We ran DFT-r2SCAN on disodium hexafluorozirconate (space group P-62m) and found that its theoretical E<sub>g</sub> is 7.43 eV. We ran DFT-r2SCAN on ordered Cs<sub>0.5</sub>Rb<sub>0.5</sub>KSe (space group P4mm) and found that its volumetric mass density is 3.245 g/cc, its average nearest-neighbour interatomic distance is 3.332 Å, its lattice parameter along the a axis is 5.226 Å, its length of lattice vector c is 8.517 Å and its mean K-site bond distance (CN = 4) is 3.262 Å. When Ag2NaInI4 (space group P2/m) is calculated with r²SCAN+SOC (remark: doubtful: it includes the strain energy of another functional's geometry), the E<sub>f</sub> is -0.71 eV per atom. When BaBi2Al2O7 (space group R32) is calculated with DFT-PBEsol, the mean high-frequency relative permittivity is 3.661, the n<sub>avg</sub> (long-wavelength limit, mean over directions) is 1.913 and the birefringence Δn (n<sub>e</sub> − n<sub>o</sub>) is -0.134. We ran HISS on AgCuSc<sub>2</sub>Se<sub>4</sub> (space group Cm) (at 3 GPa) and found that its theoretical lowest direct bandgap is 2.117 eV. When thallium(I) fluoride (space group P4/nmm) (at 1 GPa) is calculated with DFT (LDA), the theoretical E<sub>g</sub> is 2.35 eV. When Li2CdSnTe2Se2 (space group Fmm2) is calculated with TASK (remark: doubtful), the harmonic mean of the directional hole effective masses is 0.806 m_0. When Ti6CN5 (space group P-31m) is calculated with DFT-r2SCAN, the V/N is 9.6 Å³/atom.